Computed values

lithium nickel tin oxide (Li2NiSnO4) in P2/m
functional: r2SCAN+U
atomic volume: 9.8 Å³ per atom

AgBiOTe in P4/nmm
functional: r2SCAN meta-GGA
crystallographic density D_x: 9.00 g/cm^3
atomisation energy per atom: 3.19 eV per atom

bismuth gallium oxide (BiGaO3) in R3m
functional: r2SCAN meta-GGA
ΔH_f: -1.62 eV per atom

LiSn15Te16 in Im-3m, no spin
functional: r2SCAN+rVV10
ΔH_f: -0.32 eV per atom

CdSiN2 in Pna21
functional: G₀W₀@r2SCAN, before the exciton
calculated QP gap E_g (G₀W₀, no e–h interaction): 3.09 eV

Y3C in Immm, (001) surface
functional: r2SCAN+D4
work function Φ: 2.94 eV

Zn3CoFe8O16 in R3m
functional: r2SCAN+U
ΔH_f: -1.68 eV per atom

gold zinc antimonide (Au8Zn2Sb) in R-3c, (10-14) surface plane, slab: large
functional: r2SCAN meta-GGA
H adsorption energy (r2SCAN): -0.08 eV
r2SCAN E_ad(OOH): 3.577 eV
atomic hydrogen adsorption energy minus OOH adsorption energy from the r²SCAN meta-GGA: -3.66 eV

Nd3Ir intermetallic in Pnma
functional: r2SCAN+rVV10
atomic volume: 29.2 Å³ per atom

Li2ZnGeO4 in Pc, neutral O vacancy, O-rich
functional: r2SCAN meta-GGA
formation energy: 4.15 eV

cubic BaZrO3, (100) surface plane
functional: band alignment (HSE06, as a correction to r2SCAN+rVV10)
remark: from the mean of two faces 1.6 eV apart
height of the HSE06 conduction band edge above the water reduction level at pH 7: 3.30 eV
depth of the valence band edge below the water oxidation level at pH 7 with the HSE06 hybrid functional: 0.18 eV
HSE06 limiting driving force for water splitting at pH 7 on the most stable surface: 0.18 eV

Pd2Tl intermetallic in Pnma, (100) surface plane
functional: r2SCAN meta-GGA
work function Φ: 4.25 eV

bismuth copper nickel oxide (BiCu3Ni4O12) in Im-3, (211) surface plane
functional: r2SCAN meta-GGA
surface formation energy: 1.35 J/m2

barium cadmium tantalum oxide (Ba3CdTa2O9) in P-3m1
functional: r2SCAN meta-GGA
shear modulus: 74 GPa
Young's modulus: 190 GPa

Hf6N5H in C2/m, spin-unpolarized
functional: r2SCAN meta-GGA
atomic volume: 11.6 Å³ per atom

calcium manganese oxide (CaMnO3) in Pnma
functional: r2SCANh
atomic volume: 10.2 Å³ per atom

LuBiO4 in P2/c, Nb on Lu's site
functional: a hydrogen-like model (on r2SCAN's band mass)
remark: a hydrogen-like estimate
HSE06 donor charge transition level below the conduction band minimum: 0.00 eV
deepest defect transition level measured from the nearer of the VBM and CBM (HSE06): 0.01 eV

barium zirconium sulfide (Ba6ZrS8) in Fm-3m, (100) surface plane
functional: r2SCAN+rVV10
surface formation energy: 0.45 J/m2

uranium cobalt silicide (U2Co3Si) in P63/mmc
functional: r2SCAN meta-GGA
transport spin polarisation P_t (negative for minority spin): 0.00 %
min. plasma freq. over all directions: 2.25 eV
plasma frequency maximized over polarization directions: 3.94 eV
bulk resistivity times mean free path, ρ_0λ: 16.3 10⁻¹⁶ Ω m²
best-axis ρλ product: 10.9 10⁻¹⁶ Ω m²
ρλ along the worst axis: 21.8 10⁻¹⁶ Ω m²

Cd2TeSe in P-4m2, (001) surface
functional: r2SCAN meta-GGA
surface formation energy: 0.39 J/m2

vanadium chromium carbide (V2Cr2C3) in Cmcm, spin-unpolarized
functional: r2SCAN meta-GGA
atomic volume: 9.1 Å³ per atom

brownmillerite Sr2In2O5 in Ima2
functional: r2SCAN meta-GGA
net magnetic moment μ: 0.00 Bohr magnetons per atom

Ca7Pd8GeTe8O48 in P3
functional: r2SCAN meta-GGA
crystallographic density D_x: 5.36 g/cm^3
formation energy with respect to competing phases: 43 meV per atom
atomisation energy per atom: 4.29 eV per atom

AgIn31Te16Se32 in Cm
functional: r2SCAN+rVV10
K_0: 18 GPa

AgV(SO4)2 in C2/m
functional: r2SCAN+U
ΔH_f: -1.63 eV per atom

niobium molybdenum silicide (Nb5Mo5Si6) in Cm, (100) surface plane
functional: r2SCAN meta-GGA
surface formation energy: 2.63 J/m2

zirconium tantalum silicide (Zr5TaSi4) in P4/m, (211) surface plane
functional: r2SCAN+rVV10
surface formation energy: 2.34 J/m2

yttrium indium telluride (Y4InTe3) in Cmmm, (201) surface plane
functional: r2SCAN meta-GGA
surface formation energy: 0.53 J/m2

BiCu3Te3 in R-3
functional: HSE06 hybrid DFT
valence-band N_v*K* at the HSE06 level: 2.0
smallest principal hole effective mass (HSE06): 0.13 m_e
HSE06 hole effective mass along the heaviest direction: 1.23 m_e
minimum vertical separation between the two highest valence bands near the VBM (HSE06): 0.16 eV
assured N_v*K* for holes (HSE06): 2.0
assured DOS mass m_d* for holes from HSE06: 0.29 m_e

niobium boride (Nb3B2) in P4/mbm
functional: r2SCAN meta-GGA
shear modulus: 177 GPa
Young's modulus: 428 GPa

PtN2 in Pa-3, Ir on Pt's site
functional: a hydrogen-like model (on r2SCAN's band mass)
remark: a hydrogen-like estimate
deepest defect transition level, from the nearer of the VBM and CBM: 0.01 eV
defect acceptor level above the valence band edge: 0.01 eV

zirconium aluminum nitride (Zr4AlN2) in Cmcm, (130) surface plane
functional: BEEF-vdW, on RPBE's structures
BEEF-vdW adsorption energy of CO: -2.43 eV